DFT results

* ordered Al0.25In0.75P (P-43m, No. 215): PBEsol (remark: without LO-TO splitting) highest phonon wavenumber at q = 0 (without LO–TO splitting) 393 1/cm